transition-state theory on r2SCAN+rVV10 (no better than guessing on published processes) run on bare W(110) versus amorphous Si3N4 with 4.3 NH2 and 4.3 NH per nm², initial uptake of tetrakis(dimethylamido)hafnium after the inhibitor HCOOH (100 Pa; a layer with a one-molecule gap in each cell wherever it stays), precursor at 10 Pa (remark: this method missed its lab check on sticking probabilities; first steps on ideal surfaces, not a film's selectivity; one patch of a glass that a learned potential made; the slab has a lower form; this approach missed its lab check on selectivity; uptake on Si3N4 is rough; uptake on W(110) may be too high) finished: base-10 logarithm of the uptake rate on W(110) relative to Si3N4 at 150 °C = -6.7, base-10 logarithm of the uptake rate on W(110) relative to Si3N4 at 250 °C = -5.6